Computed values

Calculations on an O atom (bonded to 1 In, 2 Ga and 1 Zn; 3.19 Å from the defect) at an O vacancy holding one H (charge +1; as H on metal; the missing O was bonded to 2 Ga and 2 Zn; nearest metals Zn at 1.6 Å, Zn at 2.2 Å, Ga at 2.3 Å, Ga at 2.6 Å and Ga at 3.5 Å) in InGaZnO4 quenched into the amorphous state at 3 K ps⁻¹ with LAK on r2SCAN geometries (remark: such values missed their lab check; a learned potential made the glass) yield a C_Q(¹⁷O) of -1.75 MHz.